DFT results

WC gives Fe<sub>4</sub>WV [No. 216] (remark: doubtful) a magnetic moment of 0.76 μB/atom.